DFT results

* Cr$_{3}$Fe$_{3}$Sn$_{2}$ in P-6m2, #187, -2% uniaxial strain along [0001]: PET-OMat-S (machine-learned potential) ΔE vs. the undeformed cell 4.296 meV per atom, σ (uniaxial, tension positive) -5.023 GPa
* orthorhombic MgGeN2 in Pna21, -1% biaxial strain in the (001) plane: PBE+D3(BJ) ΔE vs. the undeformed cell 2.454 meV per atom, average in-plane stress (σ$_{xx}$ + σ$_{yy}$)/2 (tensile > 0) -3.307 GPa
* CoNi$_{2}$ in P-3m1, #164, +6.75% shear strain between [1-100] and [0001]: MEAM (force field) ΔE vs. the undeformed cell 11.96 meV per atom, shear stress component 5.056 GPa
* zinc silicon nitride in R-3m, #166, +1.8% shear strain between [0001] and [11-20]: SevenNet-0 (machine-learned potential) ΔE vs. the undeformed cell -0.141 meV per atom, shear stress component -0.241 GPa
* silver zinc tin sulfide in I-42m, #121, +1.8% shear strain between [110] and [001]: DFT (PBE) ΔE vs. the undeformed cell 0.609 meV per atom, shear stress component 0.459 GPa
* W$_{4}$Mo in C2/m, #12, +0.8% biaxial strain in the (100) plane: PET-OMat-S (machine-learned potential) ΔE vs. the undeformed cell 3.215 meV per atom, average in-plane stress (σ$_{xx}$ + σ$_{yy}$)/2 (tensile > 0) 3.914 GPa
* GeSi$_{3}$C$_{3}$Sn in P3m1, #156, -0.75% biaxial strain in the (10-10) plane: CHGNet 0.3.0 (machine-learned potential) ΔE vs. the undeformed cell 1.194 meV per atom, average in-plane stress (σ$_{xx}$ + σ$_{yy}$)/2 (tensile > 0) -1.576 GPa
* LiAg$_{2}$ in Fd-3m, #227, -2% biaxial strain in the (001) plane: MACE-MPA-0 (machine-learned potential) ΔE vs. the undeformed cell 3.222 meV per atom, average in-plane stress (σ$_{xx}$ + σ$_{yy}$)/2 (tensile > 0) -1.328 GPa
* Sn2SiGe3 in Cm, +0.5% uniaxial strain along [010]: GFN1-xTB (tight binding) ΔE vs. the undeformed cell 0.146 meV per atom, σ (uniaxial, tension positive) 0.309 GPa
* Al$_{3}$InP$_{4}$ in P-43m, #215, +0.5% uniaxial strain along [001]: GFN1-xTB (tight binding) ΔE vs. the undeformed cell 0.098 meV per atom, σ (uniaxial, tension positive) 0.282 GPa
* CaAgAs in P6$_{3}$/mmc, #194, +1% uniaxial strain along [11-20]: SevenNet-l3i5 (machine-learned potential) ΔE vs. the undeformed cell 0.492 meV per atom, σ (uniaxial, tension positive) 0.695 GPa
* HgZnSe$_{2}$ in P3m1, #156, -1.2% uniaxial strain along [1-100]: Stillinger-Weber (force field) ΔE vs. the undeformed cell 0.821 meV per atom, σ (uniaxial, tension positive) -0.852 GPa